orthorhombic ZrSi (space group Cmcm, no. 63), single Si self-diffusion hop by the vacancy mechanism, 3.76 Å jump with fractional vector 0, 0, -1 by RPBE (remark: not checked against measurements) → migration energy Em 4.39 eV